First-principles data

r²SCAN run on orthorhombic SnOsS (space group Pmn2_1, orthorhombic) finished: static permittivity = 27.2